{"compound": "Rh₄Co₅", "space_group": "I4/mmm, No. 139", "method": "PBEsol", "wavenumber of the lowest-lying optical phonon at the Brillouin zone centre (negative if imaginary) [cm-1]": 142.4}
{"compound": "MgHgS₂", "space_group": "Cm, No. 8", "method": "PBEsol", "wavenumber of the lowest-lying optical phonon at the Brillouin zone centre (negative if imaginary) [cm-1]": 48.72}
{"compound": "Mg₆Y₂Zr", "space_group": "P6/mmm, No. 191", "method": "WC", "wavenumber of the lowest-lying optical phonon at the Brillouin zone centre (negative if imaginary) [cm-1]": 84.70}
{"compound": "Mg2Ag2In", "space_group": "P4/mbm", "method": "PBEsol", "wavenumber of the lowest-lying optical phonon at the Brillouin zone centre (negative if imaginary) [cm-1]": 42.95}
{"compound": "CoAg₃Al₃", "space_group": "R3m, No. 160", "method": "MACE-MPA-0 (machine-learned potential)", "wavenumber of the lowest-lying optical phonon at the Brillouin zone centre (negative if imaginary) [cm-1]": 37.15}
{"compound": "BaPd₂Ga", "space_group": "P6₃/mmc, No. 194", "method": "PET-OMat-S (machine-learned potential)", "wavenumber of the lowest-lying optical phonon at the Brillouin zone centre (negative if imaginary) [cm-1]": 29.92}
{"compound": "Co₂Pt₄CuAl", "space_group": "Cm, No. 8", "method": "EAM (force field)", "wavenumber of the lowest-lying optical phonon at the Brillouin zone centre (negative if imaginary) [cm-1]": 52.72}
{"compound": "Sc2IrCoGa4", "space_group": "Amm2", "method": "PBEsol", "wavenumber of the lowest-lying optical phonon at the Brillouin zone centre (negative if imaginary) [cm-1]": 84.25}
{"compound": "GaAl₄PSb₄", "space_group": "Imm2, No. 44", "method": "PET-MAD-S 1.6 (machine-learned potential)", "wavenumber of the lowest-lying optical phonon at the Brillouin zone centre (negative if imaginary) [cm-1]": 55.06}
{"compound": "Sc₅SiS₄", "space_group": "I4/m, No. 87", "method": "MACE-MPA-0 (machine-learned potential)", "wavenumber of the lowest-lying optical phonon at the Brillouin zone centre (negative if imaginary) [cm-1]": 121.1}
{"compound": "TaAu₂Cu", "space_group": "P4mm, No. 99", "method": "PET-OMAD-S (machine-learned potential)", "wavenumber of the lowest-lying optical phonon at the Brillouin zone centre (negative if imaginary) [cm-1]": 68.94}
{"compound": "RuPtNiAl₃", "space_group": "P4mm, No. 99", "method": "PBEsol", "wavenumber of the lowest-lying optical phonon at the Brillouin zone centre (negative if imaginary) [cm-1]": 96.37}